- LaCo4B [P6/mmm]: DFT-r2SCAN density 8.26 g/cm³, cohesive energy 4.93 eV/atom